Formula & Method & Remark & Result \\
\hline
Pt$_3$Sn–Si (111) interface & r2SCAN with HSE06 band edges & this method failed its lab check & E$_c$ − E$_F$ at the interface 0.69 eV; E$_F$ − E$_v$ at the interface 0.43 eV \\
P-3m1 Ca(OH)2(0001) on Fm-3m Rh(111) & r2SCAN+rVV10 & this method missed its lab check & ion-clamped dielectric constant of the film perpendicular to its plane 2.49 \\